Calculated properties

PBE run on TlMgAc2 (Fm-3m) finished: magnetic moment = 0.00 μB per atom
r2SCAN run on PtRhMgSc (P4/nmm) finished: magnetic moment = 0.00 μB per atom
r2SCAN run on HfMgB4 (P6/mmm) finished: magnetic moment = 0.00 μB per atom
r2SCAN run on CuTi6Ge (Pm-3) finished: magnetic moment = 0.00 μB per atom